Simulation summary

Zn2Sn3Ta2O13 (space group P-1) by r²SCAN -> V/N 12 A^3/atom
PaPdGa4Ge (space group P4/mmm) by r²SCAN -> V/N 18 A^3/atom